Calculated properties

| Crystal | System | Functional | Remark | Result |
|---|---|---|---|---|
| the gas-phase dissociative electron attachment e⁻ + IrCp(CO)(PF3) → IrCp(CO) + PF3⁻ | - | r²SCAN-D4//ωB97X-D3(BJ) | not checked against measurements; a ground state's spin is unsure | thermochemical threshold energy at 0 K 3.17 eV |
| NH₃ on the clean wurtzite ZnO(101̄0) surface | non-dissociative adsorption, θ = 0.75 nm⁻² | rev-vdW-DF2//r²SCAN+rVV10 | - | adsorption energy (negative if bound) -1.35 eV |
| zinc blende SiGe | Vac(Si) center, an ordered alloy, charge +1, spin 1/2, about C3v symmetry, nucleus: Si with 4 Ge at 2.40 to 2.41 Å, 2.41 Å from the atom with the most spin, mean of 3 alike | r²SCAN on HSE06 geometries | sensitive to the k-mesh | net spin on the atom (in its Voronoi cell) 0.040 electrons |
| wurtzite GaN with Zn on 16.7% of the cation sites and Hf on 16.7% of the cation sites | (0001) film at -2% biaxial strain, one quasi-random Ga32Zn8Hf8N48 cell, single domain | LDA | not checked against measurements | elastic constant C11 320 GPa; elastic constant C12 160 GPa; elastic constant C13 130 GPa; elastic constant C33 328 GPa; elastic constant C44 69 GPa |